DFT results

| compound | space group | method | average electron effective mass [m_e] |
|---|---|---|---|
| Li2TlAsBr6 | R-3, rhombohedral | DFT-LDA | 0.53 |